{"formula": "4H-SiC", "sg": "P63mc", "case": "B on C's site next to P on C's site, 4H polytype, charge 0, on the C site with 4 Si at 1.89 Å and the C site with 4 Si at 1.88 to 1.90 Å, atom: B with 4 Si at 1.89 to 1.91 Å, part of the defect", "xc": "r2SCAN", "Bader charge of B (ground state) [e]": -2.61}